LAK on r²SCAN geometries gives a Ga atom (bonded to 4 O; 2.24 Å from the defect) at interstitial H (charge -1; as a hydroxyl; nearest metals Zn at 2.2 Å, Ga at 2.2 Å, Ga at 2.6 Å, Zn at 2.8 Å and In at 3.1 Å) in InGaZnO4 (amorphous) (remark: such values missed their lab check; a learned potential made the glass; metals trap two of the electrons, and in HSE06 such forms are almost never as stable as charge +1; includes a lasting rearrangement of the glass) a ⁷¹Ga quadrupole coupling constant (C_Q) of 6.7 MHz.